First-principles data

gas-phase ion-pair formation e⁻ + BMe(NEtMe) → BMe⁺ + NEtMe⁻ + e⁻
functional: CCSD(T)//ωB97X-D3(BJ)
remark: not checked against measurements
thermodynamic threshold energy at 0 K: 12.27 eV

diamond (C), substitutional F atom (F(C)), charge -1, spin 1, about C3v symmetry, nucleus: C with 4 C at 1.53 to 1.55 Å, 2.34 Å from the atom with the most spin, mean of 6 alike
functional: r2SCAN on HSE06 geometries
Voronoi atomic spin population ρ: 0.025 electrons

gas-phase dissociative electron attachment e⁻ + Si(O)Me2 → Si(O)Me + CH3⁻
functional: B2GP-PLYP-D3(BJ)//ωB97X-D3(BJ)
remark: not checked against measurements
thermodynamic threshold energy at 0 K: 3.59 eV

slab model of the tetragonal ZrO2 (101) surface (P42/nmc, free-standing, 6 cation layers), indexed on a 3.6 × 3.6 × 5.2 Å cell, bare, doped with 1 Ge for Zr per 45 Å² cell, dopants in the outermost cation layer
functional: r2SCAN on r2SCAN+rVV10 geometries
remark: the same calculation in r2SCAN+rVV10 missed its lab check
segregation energy from the film's middle (negative if favorable): 0.006 eV per Ge

a-InGaZnO (In:Ga:Zn = 4:2:3), In atom (bonded to 5 O; 3.13 Å from the defect) at an O vacancy holding one H (charge -1; as H on metal; the missing O was bonded to 2 In and 1 Ga; nearest metals In at 1.9 Å, In at 2.1 Å, Ga at 2.9 Å, In at 3.1 Å and Ga at 3.2 Å)
functional: LAK on r2SCAN geometries
remark: such values missed their lab check, which had only other elements; a learned potential made the glass; it may ionize in a larger cell; metals trap two of the electrons, and in HSE06 such forms are almost never as stable as charge +1; includes a lasting rearrangement of the glass
¹¹⁵In quadrupolar coupling constant C_Q: 190 MHz

wurtzite ZnO (P63mc), N on O's site next to a vacancy of Zn, charge +1, spin 1, about C1 symmetry, nucleus: O with 4 Zn at 1.94 to 1.98 Å, 3.34 Å from the atom with the most spin
functional: r2SCAN on HSE06 geometries
remark: in a test radical the isotropic part was over 25% off the all-electron value
isotropic hyperfine interaction with the oxygen-17 nucleus: -4.68 MHz
anisotropic ¹⁷O hyperfine coupling constant b (A∥ = a + 2b): -1.54 MHz

V (Im-3m), bound vacancy–carbon pair, C next to 6 V
functional: r2SCAN+rVV10 on rescaled r2SCAN geometries
remark: not checked against measurements; run without spin, though r2SCAN would give the crystal moments
interstitial C–vacancy binding energy without zero-point correction (positive = attractive): 0.38 eV
energy released when the vacancy captures an interstitial C atom (positive if exothermic, with r²SCAN zero-point correction): 0.38 eV

gaseous GaH2(NEtMe)⁺, doublet, cation of: (ethylmethylamido)dihydridogallium
functional: ωB97X-D3(BJ)
ZPE: 3.343 eV

InGaZnO4 in a low-density amorphous state at 4.75 g/cm³, O atom (bonded to 1 In, 1 Ga and 1 Zn; 3.86 Å from the defect) at interstitial H (charge -1; as a hydroxyl; nearest metals Ga at 2.3 Å, Zn at 2.4 Å, In at 2.6 Å, Zn at 2.9 Å and In at 3.0 Å)
functional: HSE06 on r2SCAN geometries
remark: such values missed their lab check; a learned potential made the glass; metals trap two of the electrons, and in HSE06 such forms are almost never as stable as charge +1
¹⁷O QCC (C_Q): 4.94 MHz

a-InGaZnO (In:Ga:Zn = 3:1:2), O atom (bonded to 1 In and 4 Zn; 2.91 Å from the defect) at an O vacancy holding two H (charge +2; as one H on metal and a hydroxyl; the missing O was bonded to 2 In, 1 Ga and 1 Zn; nearest metals In at 2.0 Å, In at 2.2 Å, Ga at 2.2 Å, Zn at 2.9 Å and Ga at 3.4 Å)
functional: r²SCAN
remark: such values missed their lab check; a learned potential made the glass
¹⁷O QCC (C_Q): 1.53 MHz
quadrupolar asymmetry parameter η_Q: 0.19

dissociative ionization of gas-phase Ta(O)H by electron impact to give TaH⁺ + O + 2e⁻
functional: CCSD(T)//ωB97X-D3(BJ)
remark: not checked against measurements; a large triples correction; a ground state's spin is unsure
thermodynamic threshold energy at 0 K: 15.31 eV

ZnTe, substitutional W impurity at the Zn site (W(Zn))
functional: DD-RSH-CAM
remark: spin-orbit coupling matters here, and is left out; less sure for a partly filled d or f shell; a charge may not be stable
trap level E_t − E_v (2-/-): 2.79 eV
trap depth E_c − E_t (2-/-): 0.01 eV

amorphous Al2O3 with 7.2 OH/nm², reaction [C4H10O3P]* + Mo(cht)(CO)3 → [C4H10O3P]Mo(cht)(CO)2* + CO (Mo(cht)(CO)3 = tricarbonyl(cycloheptatriene)molybdenum) at a full inhibitor layer of butylphosphonic acid (bound by BuPO3H2 + OH* → PC4H10O3* + H2O; 5.4 per nm²), 1.11 nm² cell, gas at 10 Pa
functional: transition-state theory on HSE06-D3(BJ)//r2SCAN+rVV10
remark: not checked against measurements; a higher saddle may lie on the way; from a constrained structure, not a true saddle; one patch of a glass that a learned potential made; the reference layer relaxed to a lower form; the slab has a lower form; with estimated vibrations
Arrhenius parameter E_a for the rate constant from the adsorbed state at 250 °C: 2.96 eV
log k (base 10, k in s⁻¹) for the surface reaction from the adsorbed state at 250 °C: -16.7
log10 of the reverse rate constant in s⁻¹ at 250 °C: 8.8
lg of the reactive collision probability at the surface at 250 °C: -28.8

the gas-phase reaction Te(nPr)Cl → TeCl + nPr
functional: a collision-limit estimate on CCSD(T)//PBE0-D3(BJ)
remark: not checked against measurements; spin-orbit coupling is treated only roughly
log10 of the upper-bound first-order rate constant (s⁻¹) in the high-pressure limit at 200 °C: -5.8
log10 of the upper-bound first-order rate constant (s⁻¹) in the high-pressure limit at 300 °C: -1.6
log10 of the upper-bound first-order rate constant (s⁻¹) in the high-pressure limit at 400 °C: 1.4

gas-phase reaction [Hf(iPr)4]2 → 2 Hf(iPr)4
functional: ωB97M(2)//PBE0-D3(BJ)
remark: not checked against measurements; the dimer is a loose pair
dissociation enthalpy (T = 298 K): 32.5 kJ/mol

amorphous Si3N4 with 4.3 NH2 and 4.3 NH per nm², reaction [CO2]H* + RuO4 → [CO2]ORuO2(OH)* at a full inhibitor layer of HCOOH (bound by HCOOH + NH2* → CHO2* + NH3; 4.3 per nm²), 1.16 nm² cell, gas at 10 Pa
functional: transition-state theory on HSE06-D3(BJ)//r2SCAN+rVV10
remark: not checked against measurements; its edge-sharing tetrahedra may be unusually reactive; one patch of a glass that a learned potential made; the slab has a lower form; with estimated vibrations
Arrhenius parameter E_a for the rate constant from the adsorbed state at 250 °C: 0.69 eV
log k (base 10, k in s⁻¹) for the surface reaction from the adsorbed state at 250 °C: 4.4
log10 of the reverse rate constant in s⁻¹ at 250 °C: -17.1
lg of the reactive collision probability at the surface at 250 °C: -7.1

NiAl (Pm-3m), N interstitial (N(i)), most stable site, N taken from N2 gas
functional: RPBE on rescaled r2SCAN geometries
remark: not checked against measurements
heat of solution without zero-point correction: 1.85 eV
solution energy with zero-point vibrational energy (ZPVE) evaluated at the r2SCAN level: 1.87 eV

1T-SnS2 monolayer, free-standing, with one top-side S point vacancy and one Zr atom
functional: r2SCAN+rVV10
remark: this method missed its lab check; a lower state that displaces an atom of the sheet isn't counted
E_b at the lowest-energy site, relative to the free atom (positive = bound): 8.92 eV
most favorable site energy measured from bulk zirconium: -2.97 eV
energy change from an adatom on the pristine sheet to the most stable site: -2.80 eV

Si_Ta in a-Ru37Ta37N26, mean over sites
functional: PBEsol on r2SCAN geometries
remark: not checked against measurements; a learned potential made the glass; only 2 sites gave a value; sites were chosen for an easy hop of the host's atom
energy barrier for hopping into an adjacent Ta vacancy: 0.71 eV

nitrogen incorporated in place of oxygen in an amorphous Ga-Zn-O network (Ga-to-Zn ratio of 2 to 1), charge -1, as a nitride ion, with N bonded to Ga at 1.84 Å, Ga at 1.86 Å, Ga at 1.87 Å
functional: r²SCAN
remark: a learned potential made the glass
highest local vibrational mode frequency of the defect (harmonic, frozen host): 768 1/cm
net atomic charge of that N from Bader analysis: -1.61 e

H loss from cyclo[CH2CH2CH2CH2CH2CH]* to the surface, giving cyclo[CH2CH2CH2CH2CHCH]* + H*, on W(110)
functional: harmonic transition-state theory on optB88-vdW//rev-vdW-DF2
remark: the same calculation in rev-vdW-DF2 missed its lab check on barriers
log₁₀ of the forward rate constant k_f (s⁻¹) at 200 °C: 10.2
log₁₀ of the forward rate constant k_f (s⁻¹) at 300 °C: 10.7
log₁₀ of the forward rate constant k_f (s⁻¹) at 400 °C: 11.0
log10 k_b (s⁻¹ per site, unit coverages) at 300 °C: 3.7

α-AlF3(11-20), reaction AlH2* + F* + H2(g) → AlH3* + HF(g) at a top Al atom (originally bonded to 5 F), 1.39 nm² cell
functional: rev-vdW-DF2//r2SCAN+rVV10
remark: not checked against measurements; a state may be metastable
ligand uptake energy (negative = exothermic): 2.14 eV

amorphous HfO2 on monolayer WS2, O dangling bond (backed by three Hf) (charge -1; 2.0 Å into the amorphous HfO2 from the interface; nearest its centre are O at 0.0 Å, Hf at 2.2 Å and Hf at 2.2 Å) in a stack
functional: PBEsol on HSE06+D3(BJ) geometries
remark: atoms' shifts narrowly missed their lab check; one small model of the interface
defect-induced initial-state ΔE_B(O 1s) for one atom at a distance of 0.0 Å from the defect center: -1.54 eV
mean defect-induced chemical shift of the hafnium 4f binding energy (initial state, 2 atoms at 2.2 Å from the defect centre): -0.25 eV
defect-induced initial-state ΔE_B(Hf 4f) for one atom at a distance of 2.3 Å from the defect center: -0.19 eV
defect-induced initial-state ΔE_B(O 1s) for one atom at a distance of 2.6 Å from the defect center: -0.15 eV
defect-induced initial-state ΔE_B(O 1s) for one atom at a distance of 2.8 Å from the defect center: -0.22 eV
defect-induced initial-state ΔE_B(O 1s) for one atom at a distance of 2.9 Å from the defect center: -0.27 eV

elementary step Pt(CH3)(CO)2* → Pt(CO)2* + CH3* on Si-terminated PtSi(011) (b < a < c setting)
functional: optB88-vdW//rev-vdW-DF2
remark: this method puts whole depositions too far uphill
Δ_rE for separately adsorbed species: -1.59 eV